Cu₂ScYGe₂ (space group P3̄m1) / r2SCAN meta-GGA / nearest-neighbour Cu–Ge distance 2.41 Å / nearest-neighbour Sc–Cu distance 2.83 Å / nearest-neighbour Y–Ge distance 3.05 Å
AgCu2SnF8 (space group C2/m) / HSE06 hybrid DFT / calculated E_g (direct) 0.24 eV
C4H10ClNO (space group P-1) / r2SCAN+rVV10 / elastic stiffness constant C24 1.2 GPa / elastic stiffness constant C25 -2.2 GPa / elastic stiffness constant C26 3.5 GPa / elastic stiffness constant C34 1.0 GPa / elastic stiffness constant C35 -6.1 GPa / elastic stiffness constant C36 1.4 GPa
Sb₂S₃ (space group P2₁/c) / r2SCAN+rVV10 / mean Bader effective charge Q_B of Sb 1.22 e / mean Bader effective charge Q_B of S -0.81 e
Sc2Co3Pt (space group P63/mmc) / r2SCAN meta-GGA / density of states at the Fermi level 0.49 per eV per atom
Cu₂Bi₂LaO₄Te₂ (space group I4/mmm) / r2SCAN+rVV10 / C_abs/V of a small sphere in water (400–700 nm) 8.0 μm²/μm³ / C_abs/V of a small sphere in water (700–1350 nm) 9.0 μm²/μm³
Tl₂RbCsCl₄ (space group P2/m) / r2SCAN+rVV10 / electron occupation of the 6p subshell per thallium atom 0.7 / electron occupation of the 3p subshell per chlorine atom 5.6 / DOS-weighted average of E − E_VBM over occupied Cl 3p states -1.56 eV
C₈H₁₂CuN₆O₆S₂ (space group P2₁/c) / r2SCAN+rVV10 / magnitude of the S quadrupole coupling constant 25.3 MHz / highest zero-field quadrupole resonance frequency of the S nuclei 13.1 MHz